DFT results

Task: estimate the HISS result for LaRuFeP₂(100) in I-4m2 (thickness t = 3.9 Å).
Answer: net magnetic moment μ 0.60 μB per atom

Task: estimate the PBEsol result for the (001) surface of ZnTa2O6 in P42/mnm (13.7 Å film).
Answer: calculated minimum direct band gap 2.494 eV
In experiments on bulk ZnTa2O6 (Pbcn), the band gap is 4.36 eV.

Q: What does vdW-DF-C09 give for a Cu substitutional on Au (Cu_Au) in LaYAuSi₃ in Fmmm (1 out of 4)?
A: The DOS within ~0.4 eV of EF is 0.353 states/eV per atom.

Q: What does PBEsol give for a neutral vacancy on the O sublattice (V_O) (6-fold site) in BaMgLa₂O₅ in Immm (45-atom host supercell) (remark: doubtful)?
A: The net spin magnetic moment per cell is 0.250 μB and the highest spin magnetic moment among all atomic sites is 0.010 μB.

Q: What does HSE12s give for the (10-11) surface of RuPt in R-3m (4.7 Å film) (remark: doubtful: it includes the strain energy of another functional's geometry)?
A: The surface energy per unit area is 2.34 J m⁻².

Q: What does TASK give for Sr2ZrMnO6 in Fm-3m (remark: not the ground state)?
A: The highest spin magnetic moment among all atomic sites is 3.010 μB.

Q: What does PBEsol give for CdHgZnSe₃ in Cm?
A: The bulk elastic modulus is 55 GPa.

Q: What does PBEsol give for Ni12AgSn3 in P4/mmm?
A: The formation energy from the elements is -0.09 eV per atom.

Task: estimate the PBEsol result for BaMg₂Ge₂ in I4/mmm.
Answer: DOS within ~0.4 eV of EF 0.356 states/eV per atom

Task: estimate the r2SCAN result for a S substitutional on P (S_P) (site 6 of 6) in InGa₃Al₂P₆ in Pmm2 (x_S = 8.33%).
Answer: lattice parameter a 3.896 Å, cell parameter along the b axis 3.937 Å, c lattice constant 16.56 Å, avg. dopant–NN distance (4 neighbors) 2.437 Å and relative variation of the volume per atom 0.001 %

Q: What does r2SCAN+D3(BJ)-ATM give for a neutral vacancy on the Cd sublattice (V_Cd) (site 4 of 6) in Cd₆Zn₂SSe₇ in P3m1 (48-atom host supercell) (remark: doubtful: the moment doesn't fit the electron count, so bands are partly filled on this k-mesh)?
A: The net spin magnetic moment per cell is 1.111 μB and the highest spin magnetic moment among all atomic sites is 0.222 μB.

Task: estimate the LDA result for a neutral vacancy on the Te sublattice (V_Te) (site 3 of 3) in ZrMoSeTe₃ in P3m1 (24-atom host supercell) (remark: doubtful: the average over energy may be far from the value at the Fermi level itself, and can even change the other way).
Answer: DOS within ~0.4 eV of EF 0.300 states/eV per atom

Q: What does rev-vdW-DF2 give for the neutral B interstitial (Bᵢ) in Rh₃PtTe₈ in C2/m (36-atom host supercell)?
A: The DOS within ~0.4 eV of EF is 0.411 states/eV per atom.

Q: What does HSE06 give for AuCu₂In₄(100) in C2/m (thickness t = 10.7 Å) (remark: doubtful: it includes the strain energy of another functional's geometry)?
A: The surface energy per unit area is 0.87 J m⁻².

Task: estimate the r2SCAN+rVV10 result for a Fe substitutional on Ru (Fe_Ru) in 4H-barium ruthenate (1 out of 8) (remark: doubtful: the cells may be in different spin or electronic states, so their differences needn't come from the stated change).
Answer: DOS within ~0.4 eV of EF 0.305 states/eV per atom

Task: estimate the PBEsol result for LiGeBiTe₃(11-20) in P3m1 (thickness t = 4.3 Å).
Answer: surface energy per unit area 0.27 J m⁻²